Simulation summary

Within one-shot HSE06 on r²SCAN+rVV10 orbitals and geometries, a vacuum-separated Hf0.5Zr0.5O2 (100) slab containing 8 cation planes and constructed from the antipolar orthorhombic structure (space group Pbca) (indices based on a 10.0 × 5.2 × 5.1 Å unit cell, layered Hf/Zr ordering, bare surfaces) (remark: this method missed its lab check; the k-mesh can miss a band edge) is found to have an ionisation potential from the bulk valence band maximum averaged over the two faces of 8.58 eV.